Calculated properties

w-AlN, Mg–H defect pair (Mg_{Al}–H_{i}), charge -1, spin 1/2, about Cs symmetry, nucleus: Al with 4 N at 1.84 to 1.91 Å, 3.9 Å from the atom with the most spin, mean of 2 alike / DD-PBE0 on HSE06 geometries (remark: this charge is never the stable one; the isotropic part lacks core polarization) / isotropic ²⁷Al hyperfine coupling a 42.3 MHz / axial ²⁷Al hyperfine coupling b (A∥ = a + 2b) 3.86 MHz
theta-Al2O3, Hf–vacancy defect pair (Hf_{Al}–V_{Al}), charge +1, spin 3/2, on the Al site with 4 O at a mean 1.77 Å and the Al site with 4 O at a mean 1.77 Å, about Cs symmetry, nucleus: Al with 6 O at 1.81 to 2.01 Å, 3.51 Å from the atom with the most spin / PBEsol on HSE06 geometries (remark: the ground state is unsure; the isotropic part lacks core polarization) / isotropic ²⁷Al hyperfine coupling a -6.68 MHz / axial ²⁷Al hyperfine coupling b (A∥ = a + 2b) 0.38 MHz
C (space group Fd-3m), Al on C's site next to O on C's site, charge 0, spin 1/2, about Cs symmetry, nucleus: Al with 1 O at 1.71 Å and 3 C at 1.77 to 1.80 Å, part of the defect, 2.66 Å from the atom with the most spin / HSE06 (remark: the isotropic part lacks core polarization) / isotropic ²⁷Al hyperfine coupling a -3.48 MHz / axial ²⁷Al hyperfine coupling b (A∥ = a + 2b) 1.26 MHz
HfZrO4 (space group Pc), Al on Zr's site next to interstitial H, polar orthorhombic phase, Hf and Zr in alternate (001) planes, charge +1, spin 1/2, about C1 symmetry, nucleus: Al with 5 O at 1.85 to 1.97 Å and 1 H at 2.13 Å, part of the defect, 2.52 Å from the atom with the most spin / HSE06 (remark: a lower, rearranged state exists; the isotropic part lacks core polarization) / isotropic ²⁷Al hyperfine coupling a -7.28 MHz / axial ²⁷Al hyperfine coupling b (A∥ = a + 2b) 0.72 MHz